Simulation summary

## AgHfZr4 (110) surface in P4/mmm, 8.8 Å thick
r²SCAN results
surface energy: 1.65 J/m²

## AlC3Ta4 MAX phase, Ge-on-C substitution (GeC) (site 1 of 2), with 16.7% germanium
r²SCAN results
lattice constant a: 3.127 Å
lattice constant c: 25.65 Å
mean distance from the doped site to its 6 nearest neighbours: 2.809 Å
change in volume per atom: 6.242 %

## As2In4NP in Pmm2, Ge-on-P substitution (GeP), 1 in every 4 substituted
LDA results
computed gap between filled and empty levels: 0.000 eV

## Ag2Ba2F2SeTe in P4mm, neutral Ag-on-Se antisite (AgSe), calculated in a cell of 32 atoms
AM05 results
remark: doubtful
net spin moment of the cell: 1 μB

## Ir2MoRu4W in Amm2, neutral Ru vacancy (VRu) (site 2 of 3), calculated in a cell of 32 atoms
PBEsol results
density of states within about 0.4 eV of the Fermi level: 0.735 states/eV per atom

## NbRh2Zn (100) surface in I4/mmm, 4.0 Å thick
PET-MAD-S 1.6 (machine-learned potential) results
surface energy: 2.09 J/m²

## Cd6S4Se3Sn2Te in Fmm2
r²SCAN results
mean distance from Te to its 6 nearest neighbours: 2.959 Å

## Cd3Zn3STe5 in P1, neutral Te vacancy (site 5 of 5), 24-atom cell, from the pure elements
r2SCAN+SOC results
remark: doubtful: it includes the strain energy of another functional's geometry
formation energy: 2.75 eV

## AlCo2Ga, (110) thin film, ca. 8 Å thick, outermost aluminum exchanged for indium
PBEsol results
work function: 4.65 eV

## AgAsIn2Se2 (100) surface in I-4m2, 4.3 Å thick
r2SCAN+D3(BJ)-ATM results
computed band gap: 0.59 eV

## AlIrMgRh in F-43m, neutral Mg vacancy (VMg), 32-atom simulation cell, with respect to the elemental phases
LDA results
remark: doubtful: it includes the strain energy of another functional's geometry
formation energy: 3.41 eV

## MnPd4 (001) surface in I4/m, 5.9 Å thick
PBEsol+SOC results
remark: not the ground state
surface energy: 1.87 J/m²

## Pt4Ni in I4/m
r²SCAN results
density of states within about 0.4 eV of the Fermi level: 1.193 states/eV per atom
spin polarisation near the Fermi level: -34.84 %
largest spin moment on one atom: 1.009 μB

## Cd2Hg2SSe3 in R3m, Te-on-Se substitution (TeSe) (next to 3 Cd and 1 Hg), 1 in every 12 substituted
HSE06 results
remark: doubtful: it includes the strain energy of another functional's geometry
substitution energy: 0.42 eV

## Ru3Pt3Ag4Cu4 in P-1
SevenNet-l3i5 (machine-learned potential) results
transverse speed of sound in a polycrystal: 1.781 km/s
elastic Debye temperature: 242.3 K

## Pt3NiAl4 in P4/mmm
MS-B86bl results
volume: 13.8 Å³ per atom